DFT results

crystal  space group  system  theory  remark  result
sinoite (disilicon dinitride oxide)  -  substitutional Sr impurity at the Si site (Sr_Si)  r²SCAN  this charge state isn't settled  Q_Bader(Sr), q = +2 1.58 e; Q_Bader(Sr), q = -2 1.54 e
magnesium oxide  Fm-3m  substitutional Sr impurity at the Mg site (Sr_Mg)  r²SCAN  -  Q_Bader(Sr), q = 0 1.44 e
ZnInGaO4  R3m  Sr on Ga's site  r²SCAN  -  Q_Bader(Sr), q = -1 1.54 e
diamond cubic silicon  -  substitutional Sr (Sr_Si)  r²SCAN  may be far off, from a poor partition  Q_Bader(Sr), q = +2 1.34 e; Q_Bader(Sr), q = +1 1.30 e; Q_Bader(Sr), q = 0 1.27 e; Q_Bader(Sr), q = -1 1.30 e
diamond-cubic Ge  Fd-3m  Sr on Ge's site  r²SCAN  -  Q_Bader(Sr), q = 0 1.32 e; Q_Bader(Sr), q = -1 1.32 e; Q_Bader(Sr), q = -2 1.32 e